DFT results

When initially bare a-HfO2 with 10.0 HF adsorbed per nm² (periodic surface cell, 1.20 nm² in area) is calculated with r2SCAN+rVV10 (remark: a rebuilt layer, which a real surface needn't reach; one patch of a glass that a learned potential made), the mean Bader charge of added H bonded to 1 O is 0.65 e and the mean bonded H-O interatomic distance, added H attached to 1 O is 0.977 Å.
When initially bare anatase TiO2(101), after replacing 5.2 O per nm² by 2 F each (1.16 nm² cell) is calculated with r2SCAN+rVV10, the mean Bader charge of added F bonded to 2 Ti is -0.70 e and the mean bonded F-Ti interatomic distance, added F attached to 2 Ti is 1.980 Å.
We ran r2SCAN+rVV10 on the clean Al(111) surface after uptake of 4.8 O atoms/nm² (periodic surface cell, 0.83 nm² in area) and found that its average net Bader charge of O adatoms in fcc hollows, each bound to 3 Al is -1.82 e and its mean length of the bonds from added O in a face-centred cubic (fcc) hollow to its 3 Al neighbours is 1.822 Å.
We ran r2SCAN+rVV10 on fluorinated (0001)-oriented α-phase Al2O3 with 15.3 bridging F nm⁻², loaded with 2.9 HF nm⁻² (periodic surface cell, 1.37 nm² in area) (remark: a rebuilt layer, which a real surface needn't reach) and found that its mean Bader charge of added H bonded to 1 O is 0.66 e and its mean bonded H-O interatomic distance, added H attached to 1 O is 0.978 Å.
We ran r2SCAN+rVV10 on 4H-SiC(0001), with one H on each top Si atom, after adsorbing 24.4 O per nm² (periodic surface cell, 0.98 nm² in area) (remark: a rebuilt layer, which a real surface needn't reach; on the hexagonally stacked one of this polytype's two terraces) and found that its average net charge from Bader analysis per added O atom coordinated by 2 Si and located over 0.6 Å lower than at least one of them is -1.68 e and its average O-Si bond length for added O bonded to 2 Si (at least one of them more than 0.6 Å above the O) is 1.629 Å.
When OH-terminated amorphous SiO2 (restructured, HCl uptake of 5.5 molecules nm⁻²) (periodic surface cell, 1.45 nm² in area) is calculated with r2SCAN+rVV10 (remark: a rebuilt layer, which a real surface needn't reach; one patch of a glass that a learned potential made), the mean Bader charge of added Cl bonded to 1 Si is -0.78 e and the mean bonded Cl-Si interatomic distance, added Cl attached to 1 Si is 2.023 Å.
We ran r2SCAN+rVV10 on HBr/Si(100) at a coverage of 5.1 HBr per nm², starting from the clean p(2×2) buckled-dimer surface (periodic surface cell, 1.18 nm² in area) (remark: a rebuilt layer, which a real surface needn't reach) and found that its mean Bader charge of added Br bonded to 1 Si is -0.68 e and its mean bonded Br-Si interatomic distance, added Br attached to 1 Si is 2.231 Å.
We ran r2SCAN+rVV10 on the clean Cu(110) surface after uptake of 11.2 F atoms/nm² (periodic surface cell, 0.72 nm² in area) (remark: a rebuilt layer, which a real surface needn't reach) and found that its mean Bader charge of added F bonded to 3 Cu is -0.71 e and its mean bonded F-Cu interatomic distance, added F attached to 3 Cu is 2.062 Å.
We ran r2SCAN+rVV10 on AlN(0001), with NH2 on three in four of the top Al atoms and NH3 on the rest, after replacing 1.0 NH2 per nm² by F (1.00 nm² cell) (remark: the polar slab has an unscreened field) and found that its mean Bader charge of added F bonded to 1 Al is -0.90 e and its mean bonded F-Al interatomic distance, added F attached to 1 Al is 1.721 Å.
We ran r2SCAN+rVV10 on the clean Mo(110) surface after uptake of 21.5 F atoms/nm² (periodic surface cell, 0.84 nm² in area) (remark: a rebuilt layer, which a real surface needn't reach) and found that its mean Bader charge of added F bonded to 2 Mo is -0.65 e and its mean bonded F-Mo interatomic distance, added F attached to 2 Mo is 2.065 Å.
We ran r2SCAN+rVV10 on fluorinated wurtzite ZnO(0001), with 5.6 bridging F per nm², after adsorbing 3.7 HF per nm² (1.08 nm² cell) (remark: a rebuilt layer, which a real surface needn't reach; the polar slab has an unscreened field) and found that its average net charge from Bader analysis per added F atom coordinated by 4 Zn and located over 0.6 Å lower than at least one of them is -0.80 e and its average F-Zn bond length for added F bonded to 4 Zn (at least one of them more than 0.6 Å above the F) is 2.194 Å.
When bromine-modified In2O3(111) (bixbyite, bare starting surface, 1.7 substitutions/nm², each replacing one O with 2 Br) (periodic surface cell, 1.78 nm² in area) is calculated with r2SCAN+rVV10, the mean Bader charge of added Br bonded to 2 In is -0.60 e and the mean bonded Br-In interatomic distance, added Br attached to 2 In is 2.782 Å.
We ran r2SCAN+rVV10 on HCl/Ge(100) at a coverage of 1.6 HCl per nm², starting from the clean p(2×2) buckled-dimer surface (periodic surface cell, 1.28 nm² in area) and found that its mean Bader charge of added H bonded to 1 Ge is -0.28 e and its mean bonded H-Ge interatomic distance, added H attached to 1 Ge is 1.534 Å.
We ran r2SCAN+rVV10 on initially bare β-Si3N4(10-10), after replacing 0.8 N per nm² by 3 Cl each (1.32 nm² cell) (remark: a rebuilt layer, which a real surface needn't reach) and found that its mean Bader charge of added Cl bonded to 1 Si is -0.78 e and its mean bonded Cl-Si interatomic distance, added Cl attached to 1 Si is 2.036 Å.
When hydroxylated m-ZrO2(-111) (4.5 bridging OH/nm²) after adsorption of 6.0 HF/nm² (periodic surface cell, 1.33 nm² in area) is calculated with r2SCAN+rVV10 (remark: a rebuilt layer, which a real surface needn't reach), the mean Bader charge of added H bonded to 1 O is 0.64 e and the mean bonded H-O interatomic distance, added H attached to 1 O is 0.981 Å.
We ran r2SCAN+rVV10 on a rearranged form of amorphous InGaZnO4 with OH, after adsorbing 6.9 HCl per nm² (1.16 nm² cell) (remark: a rebuilt layer, which a real surface needn't reach; one patch of a glass that a learned potential made) and found that its average net charge from Bader analysis per added Cl atom coordinated by 1 Zn and located over 0.6 Å lower than at least one of them is -0.67 e and its average Cl-Zn bond length for added Cl bonded to 1 Zn (at least one of them more than 0.6 Å above the Cl) is 2.241 Å.
We ran r2SCAN+rVV10 on Si0.5Ge0.5(100)-(2×1), each dimer atom carrying one H, after 1.6 HCl per nm² have adsorbed (periodic surface cell, 1.23 nm² in area) (remark: a rebuilt layer, which a real surface needn't reach; one random arrangement of the alloy) and found that its mean Bader charge of added Cl bonded to 1 Si is -0.78 e and its mean bonded Cl-Si interatomic distance, added Cl attached to 1 Si is 2.079 Å.